Simulation summary

* monoclinic HfO2 with a (-311) twin boundary: DFT-r2SCAN largest interstitial site radius, taken to the nearest atomic centre rather than the atom's surface 2.25 Å